DFT results

Compound  Symmetry  Method  Result
MnFeSiO4  Pnma  r2SCAN+U  hole effective mass along b 5.7 m_0
IrS2 (iridium disulfide)  C2/m  r²SCAN  ε2 at 3 eV excluding the intraband (Drude) term 15; ε2 at 5 eV excluding the intraband (Drude) term 9.5